{"formula": "O vacancy near the amorphous HfO2/amorphous In3GaZn2O8 interface", "case": "0.1 Å into the amorphous HfO2 from interface 1, total charge 0, reaction: the O vacancy + H2 → 2 H on its cations", "xc": "r²SCAN", "remark": "one path at one site in one model; only H's modes are counted; not checked against measurements", "ZPE correction to the forward barrier (H) [eV]": -0.174, "ΔE_ZPE‡ (forward, D) [eV]": -0.123, "zero-point contribution to the barrier of the back reaction with hydrogen [eV]": -0.105, "change in reverse barrier height due to zero-point energy, D case [eV]": -0.074, "zero-point energy correction to the reaction energy, with hydrogen [eV]": -0.069, "ZPE correction to the reaction energy (D) [eV]": -0.049}
{"formula": "an O vacancy near the interface of amorphous Al2O3 on β-Ga2O3(-201)", "case": "1.0 Å into the amorphous Al2O3 from interface 2, total charge +1, reaction: H in the O vacancy → the vacancy + H on a nearby anion", "xc": "r²SCAN", "remark": "one path at one site in one model; only H's modes are counted, with one too many at the saddle; not checked against measurements", "ZPE correction to the forward barrier (H) [eV]": -0.026, "ΔE_ZPE‡ (forward, D) [eV]": -0.018, "zero-point contribution to the barrier of the back reaction with hydrogen [eV]": -0.133, "change in reverse barrier height due to zero-point energy, D case [eV]": -0.094, "zero-point energy correction to the reaction energy, with hydrogen [eV]": 0.107, "ZPE correction to the reaction energy (D) [eV]": 0.076}
{"formula": "SiO2 on strained Si0.75Ge0.25(110), lattice-matched in-plane to Si", "case": "Si dangling bond (backed by three Si, a centre of the Pb family) near the interface, 0.7 Å into the Si0.75Ge0.25 from interface 2, total charge +1, reaction: Si-H → bare Si + H in a nearby bond", "xc": "r²SCAN", "remark": "one path at one site in one model; an end point may not be fully relaxed; only H's modes are counted; the same calculation in HSE06 missed its lab check", "ZPE correction to the forward barrier (H) [eV]": -0.068, "ΔE_ZPE‡ (forward, D) [eV]": -0.048, "zero-point contribution to the barrier of the back reaction with hydrogen [eV]": -0.070, "change in reverse barrier height due to zero-point energy, D case [eV]": -0.049, "zero-point energy correction to the reaction energy, with hydrogen [eV]": 0.001, "ZPE correction to the reaction energy (D) [eV]": 0.001}
{"formula": "regular O site near the interface between amorphous In2O3 and amorphous HfO2 on top of it", "case": "6.5 Å into the amorphous In2O3 from interface 1, total charge +1, reaction: O-H → H on another O, sought towards the channel's middle", "xc": "r²SCAN", "remark": "one path at one site in one model; may include a change elsewhere in the stack; the reactants have a lower arrangement; the products have a lower arrangement; only H's modes are counted; not checked against measurements", "ZPE correction to the forward barrier (H) [eV]": -0.142, "ΔE_ZPE‡ (forward, D) [eV]": -0.101, "zero-point contribution to the barrier of the back reaction with hydrogen [eV]": -0.139, "change in reverse barrier height due to zero-point energy, D case [eV]": -0.099, "zero-point energy correction to the reaction energy, with hydrogen [eV]": -0.003, "ZPE correction to the reaction energy (D) [eV]": -0.002}
{"formula": "N dangling bond (backed by three Ga) near the interface of Al2O3 on Al0.25Ga0.75N(0001)", "case": "1.0 Å into the Al0.25Ga0.75N from interface 2, the N face, (000-1), of Al0.25Ga0.75N against Al2O3, total charge 0, reaction: N• + H2 → N-H + H", "xc": "r²SCAN", "remark": "one path at one site in one model; a doubtful saddle; no saddle lies above both ends; the start was held apart, and is no minimum; only H's modes are counted; not checked against measurements", "ZPE correction to the forward barrier (H) [eV]": 0.000, "ΔE_ZPE‡ (forward, D) [eV]": 0.000, "zero-point contribution to the barrier of the back reaction with hydrogen [eV]": -0.013, "change in reverse barrier height due to zero-point energy, D case [eV]": -0.009, "zero-point energy correction to the reaction energy, with hydrogen [eV]": 0.013, "ZPE correction to the reaction energy (D) [eV]": 0.009}
{"formula": "ordinary near-interface As–As bond in Al2O3/In0.5Ga0.5As(001) (As-terminated substrate)", "case": "1.2 Å into the In0.5Ga0.5As from interface 2, the lower As-terminated (001) face of In0.5Ga0.5As against Al2O3, total charge 0, reaction: As-As + H2 → As-H + H-As", "xc": "r²SCAN", "remark": "one path at one site in one model; a higher saddle may be missing; more than one step, with one saddle converged; only H's modes are counted; not checked against measurements", "ZPE correction to the forward barrier (H) [eV]": -0.017, "ΔE_ZPE‡ (forward, D) [eV]": -0.012, "zero-point contribution to the barrier of the back reaction with hydrogen [eV]": -0.051, "change in reverse barrier height due to zero-point energy, D case [eV]": -0.036, "zero-point energy correction to the reaction energy, with hydrogen [eV]": 0.033, "ZPE correction to the reaction energy (D) [eV]": 0.024}
{"formula": "regular O site near the interface between amorphous InGaZn4O7 and amorphous Al2O3 on top of it", "case": "6.4 Å into the amorphous InGaZn4O7 from interface 1, total charge +1, reaction: O-H → H on another O, sought towards the channel's middle", "xc": "r²SCAN", "remark": "one path at one site in one model; the products have a lower arrangement; only H's modes are counted; not checked against measurements", "ZPE correction to the forward barrier (H) [eV]": -0.124, "ΔE_ZPE‡ (forward, D) [eV]": -0.088, "zero-point contribution to the barrier of the back reaction with hydrogen [eV]": -0.122, "change in reverse barrier height due to zero-point energy, D case [eV]": -0.086, "zero-point energy correction to the reaction energy, with hydrogen [eV]": -0.002, "ZPE correction to the reaction energy (D) [eV]": -0.001}
{"formula": "O vacancy near the amorphous HfO2/amorphous InGa3Zn2O8 interface", "case": "1.0 Å into the amorphous HfO2 from interface 1, total charge 0, reaction: the O vacancy + H2 → 2 H on its cations", "xc": "r²SCAN", "remark": "one path at one site in one model; the H2 is bound to the site; the reactants have a lower arrangement; only H's modes are counted; not checked against measurements", "ZPE correction to the forward barrier (H) [eV]": -0.070, "ΔE_ZPE‡ (forward, D) [eV]": -0.050, "zero-point contribution to the barrier of the back reaction with hydrogen [eV]": -0.024, "change in reverse barrier height due to zero-point energy, D case [eV]": -0.017, "zero-point energy correction to the reaction energy, with hydrogen [eV]": -0.046, "ZPE correction to the reaction energy (D) [eV]": -0.032}
{"formula": "regular aluminum-oxygen bond near the interface of amorphous Al2O3 on amorphous In3GaZn2O8", "case": "2.8 Å into the amorphous Al2O3 from interface 2, total charge 0, reaction: among the atoms of Al-O + HF, a step that breaks O-Al, Al-O, Al-O and O-H and forms Al-O, Al-O and O-H", "xc": "r²SCAN", "remark": "one path at one site in one model; a more direct path may be much lower; an end point may not be fully relaxed; more than one step, with one saddle converged; only H's modes are counted; not checked against measurements", "ZPE correction to the forward barrier (H) [eV]": -0.057, "ΔE_ZPE‡ (forward, D) [eV]": -0.041, "zero-point contribution to the barrier of the back reaction with hydrogen [eV]": -0.067, "change in reverse barrier height due to zero-point energy, D case [eV]": -0.048, "zero-point energy correction to the reaction energy, with hydrogen [eV]": 0.010, "ZPE correction to the reaction energy (D) [eV]": 0.007}
{"formula": "O vacancy near the amorphous HfO2/amorphous InGaZn4O7 interface", "case": "6.7 Å into the amorphous InGaZn4O7 from interface 1, total charge +1, reaction: H in the O vacancy → the vacancy + H on a nearby anion", "xc": "r²SCAN", "remark": "one path at one site in one model; the products have a lower arrangement; only H's modes are counted; not checked against measurements", "ZPE correction to the forward barrier (H) [eV]": -0.081, "ΔE_ZPE‡ (forward, D) [eV]": -0.058, "zero-point contribution to the barrier of the back reaction with hydrogen [eV]": -0.170, "change in reverse barrier height due to zero-point energy, D case [eV]": -0.120, "zero-point energy correction to the reaction energy, with hydrogen [eV]": 0.089, "ZPE correction to the reaction energy (D) [eV]": 0.063}
{"formula": "O vacancy in the interfacial region between Al2O3 and the In-terminated InP(001) substrate", "case": "0.1 Å into the amorphous Al2O3 from interface 1, the upper cation-terminated (001) face of InP against Al2O3, total charge +1, reaction: H in the O vacancy → the vacancy + H on a nearby anion", "xc": "r²SCAN", "remark": "one path at one site in one model; the products have a lower arrangement; only H's modes are counted; not checked against measurements", "ZPE correction to the forward barrier (H) [eV]": -0.082, "ΔE_ZPE‡ (forward, D) [eV]": -0.058, "zero-point contribution to the barrier of the back reaction with hydrogen [eV]": -0.187, "change in reverse barrier height due to zero-point energy, D case [eV]": -0.133, "zero-point energy correction to the reaction energy, with hydrogen [eV]": 0.105, "ZPE correction to the reaction energy (D) [eV]": 0.075}
{"formula": "a Si dangling bond (backed by three C) near the interface of SiO2 on the polar faces of 4H-SiC", "case": "0.8 Å into the 4H-SiC from interface 1, the Si face, (0001), of 4H-SiC against SiO2, total charge 0, reaction: Si• + HCl → Si-Cl + H", "xc": "r²SCAN", "remark": "one path at one site in one model; the released atom ends up bonded, not free; the reactants have a lower arrangement; only H's modes are counted, with one too many at the saddle; not checked against measurements", "ZPE correction to the forward barrier (H) [eV]": -0.150, "ΔE_ZPE‡ (forward, D) [eV]": -0.106, "zero-point contribution to the barrier of the back reaction with hydrogen [eV]": -0.169, "change in reverse barrier height due to zero-point energy, D case [eV]": -0.120, "zero-point energy correction to the reaction energy, with hydrogen [eV]": 0.020, "ZPE correction to the reaction energy (D) [eV]": 0.014}